First-principles data

With DFT (r2SCAN), we obtain for CuAsSe in Pnma (on the lattice of CuAsTe) an average DOS within approximately ±0.4 eV of the Fermi level of 0.158 states/eV per atom.